DFT results

Q: What does PBEsol give for Ni substituting for Cu in CaCu3Ir4O12 in Im-3 (1 in 6)?
A: The density of states within about 0.4 eV of the Fermi level is 0.680 states/eV per atom.

Q: What does HSE06 give for Sc10Ge4N3 in I4/mmm?
A: The density of states within about 0.4 eV of the Fermi level is 0.495 states/eV per atom.

Q: What does PBEsol give for a P substitutional on C (site 4 of 4) in rhombohedral tantalum vanadium carbide (Ta5V2C7) in R-3m (14.3% P)?
A: The density of states within about 0.4 eV of the Fermi level is 0.434 states/eV per atom.

Q: What does PBEsol give for neutral In on the Y site in trigonal Y-Ag-In compound Y3AgIn5 in P31m (27-atom cell)?
A: The density of states within about 0.4 eV of the Fermi level is 0.464 states/eV per atom.

Q: What does BEEF-vdW give for TaMo3W4B4 in Amm2?
A: The density of states within about 0.4 eV of the Fermi level is 0.533 states/eV per atom.

Q: What does GAM give for monoclinic Nb-Co-Rh compound Nb6Co5Rh in C2/m?
A: The density of states within about 0.4 eV of the Fermi level is 1.142 states/eV per atom.

Task: estimate the HSE06 result for a La substitutional on Ba (next to 3 O) in monoclinic barium iridium oxide (Ba6IrO2) in C2/m (1 in 18).
Answer: density of states within about 0.4 eV of the Fermi level 0.579 states/eV per atom

Q: What does r2SCAN give for a Sn substitutional on Pt (next to 6 Te) in rhombohedral platinum telluride (Pt2Te3) in R-3m (1 in 16)?
A: The density of states within about 0.4 eV of the Fermi level is 0.313 states/eV per atom.

Task: estimate the r2SCAN result for Cu substituting for Mg in MgFe2 in Fd-3m (1 in 8).
Answer: density of states within about 0.4 eV of the Fermi level 0.744 states/eV per atom, spin polarisation near the Fermi level -53.67 %, net spin moment of the cell 40.93 μB and largest spin moment on one atom 2.773 μB

Q: What does HSE06 give for tetragonal calcium platinum palladium germanide (Ca2Pt3PdGe4) in P-4m2?
A: The density of states within about 0.4 eV of the Fermi level is 0.354 states/eV per atom.

Task: estimate the LDA result for trigonal niobium vanadium phosphide (NbVP) in P31m.
Answer: density of states within about 0.4 eV of the Fermi level 0.641 states/eV per atom

Q: What does PBEsol give for a Te substitutional on Sb (site 2 of 2) in monoclinic yttrium scandium antimonide (Y5ScSb6) in C2/m (1 in 18)?
A: The density of states within about 0.4 eV of the Fermi level is 0.190 states/eV per atom.

Task: estimate the HSE06 result for MnPdCu4 in F-43m.
Answer: density of states within about 0.4 eV of the Fermi level 0.286 states/eV per atom, spin polarisation near the Fermi level -7.11 % and largest spin moment on one atom 4.548 μB

Task: estimate the r2SCAN result for a Pb substitutional on Bi (8-fold site) in tetragonal Ca-Rh-Bi compound CaRhBi2 in P4/nmm (1 in 16).
Answer: density of states within about 0.4 eV of the Fermi level 0.558 states/eV per atom

Task: estimate the mBEEF result for an As substitutional on Te in tetragonal Pd7SnP2Te2 in I4/mmm (1 in 4) (remark: doubtful: the average over energy may be far from the value at the Fermi level itself, and can even change the other way).
Answer: density of states within about 0.4 eV of the Fermi level 0.368 states/eV per atom

Q: What does PBEsol give for a Ge substitutional on Sb (9-fold site) in hexagonal calcium cobalt antimonide (CaCo6Sb4) in P-6m2 (1 in 12)?
A: The density of states within about 0.4 eV of the Fermi level is 0.827 states/eV per atom and the spin polarisation near the Fermi level is -5.10 %.

Q: What does AM05 give for a neutral Tl vacancy defect (site 1 of 3) in orthorhombic Sr-Tl compound Sr5Tl3 in Fmmm (32-atom cell)?
A: The density of states within about 0.4 eV of the Fermi level is 1.059 states/eV per atom.

Task: estimate the PBEsol result for tetragonal Mg-Sc-Pt compound MgSc5Pt4 in P4/mmm.
Answer: density of states within about 0.4 eV of the Fermi level 0.731 states/eV per atom

Task: estimate the r2SCAN result for a Zn substitutional on Ag in tetragonal La-Ag-Al compound LaAg2Al2 in I4/mmm (1 in 10).
Answer: density of states within about 0.4 eV of the Fermi level 0.542 states/eV per atom

Q: What does r2SCAN give for orthorhombic Ir-Au-Zn compound Ir2AuZn4 in Cmmm?
A: The density of states within about 0.4 eV of the Fermi level is 0.285 states/eV per atom.

Q: What does EV93 give for monoclinic Mg-Ni-In compound MgNi6In5 in C2/m?
A: The density of states within about 0.4 eV of the Fermi level is 0.546 states/eV per atom.

Task: estimate the MS-B86bl result for orthorhombic Sr-Zn compound SrZn3 in Pmmn.
Answer: density of states within about 0.4 eV of the Fermi level 0.446 states/eV per atom

Task: estimate the HSEsol result for a W substitutional on Ti in Ti2AlC MAX phase (1 in 16).
Answer: density of states within about 0.4 eV of the Fermi level 0.286 states/eV per atom

Task: estimate the LDA+SOC result for a neutral Au vacancy defect in cubic Ag-Au-Sn compound AgAuSn in F-43m (24-atom cell).
Answer: density of states within about 0.4 eV of the Fermi level 0.399 states/eV per atom

Task: estimate the HSE06 result for Y substituting for Ca in Ca2Pt3InAl4 in P-4m2 (25% Y).
Answer: density of states within about 0.4 eV of the Fermi level 0.413 states/eV per atom

Q: What does rev-vdW-DF2 give for tetragonal Hf-Al compound Hf5Al11 in P4mm?
A: The density of states within about 0.4 eV of the Fermi level is 0.376 states/eV per atom.

Q: What does r2SCAN give for As substituting for P in Ti4CP2N in P-3m1 (1 in 8)?
A: The density of states within about 0.4 eV of the Fermi level is 0.415 states/eV per atom.

Task: estimate the optB88-vdW result for rhombohedral Nb-Cr-Fe compound Nb2CrFe3 in R-3m.
Answer: density of states within about 0.4 eV of the Fermi level 1.338 states/eV per atom

Task: estimate the AM05 result for a Ni substitutional on Pd in monoclinic Pd-Cu compound Pd2Cu3 in C2/m (1 in 12).
Answer: density of states within about 0.4 eV of the Fermi level 0.490 states/eV per atom

Q: What does PBEsol give for a neutral Sr vacancy (18-fold site) in SrPt5Sb in P-1 (42-atom cell)?
A: The density of states within about 0.4 eV of the Fermi level is 0.627 states/eV per atom.

Task: estimate the LDA result for orthorhombic Ca-Pd-Sn compound CaPdSn2 in Cmcm.
Answer: density of states within about 0.4 eV of the Fermi level 0.367 states/eV per atom

Q: What does optPBE-vdW give for a Fe substitutional on Co in monoclinic lanthanum rhodium cobalt boride (LaRh2CoB) in P2/m (1 in 6)?
A: The density of states within about 0.4 eV of the Fermi level is 0.624 states/eV per atom, the spin polarisation near the Fermi level is -48.20 %, the net spin moment of the cell is 5.459 μB and the largest spin moment on one atom is 1.846 μB.